DFT results

SiO2 molecular sieve with the ATO structure at 3.5 bar and 264 K, Kr alone by VASP (rev-vdW-DF2) -> intracrystalline diffusion barrier 0.232 RT, log10 of the Henry coefficient in mmol g⁻¹ bar⁻¹ 1.28